Simulation summary

## SnSb2Te4 on GeS
r2SCAN+rVV10 results
interlayer adhesion energy: 17.9 meV Å⁻²
d_int: 3.29 Å
interfacial dipole: -0.0423 eV

## HfNCl/Bi2Te3 heterobilayer
r2SCAN+rVV10 results
interlayer adhesion energy: 12.4 meV Å⁻²
d_int: 3.59 Å
interfacial dipole: -0.0864 eV

## MoTeSe/MoS2 heterobilayer
r2SCAN+rVV10 results
interlayer adhesion energy: 17.6 meV Å⁻²
d_int: 3.44 Å
interfacial dipole: -0.0177 eV

## MoO3/BiTeI heterobilayer
r2SCAN+rVV10 results
remark: unreliable, as it has next to no gap
interlayer adhesion energy: 8.32 meV Å⁻²
d_int: 3.17 Å
interfacial dipole: 0.773 eV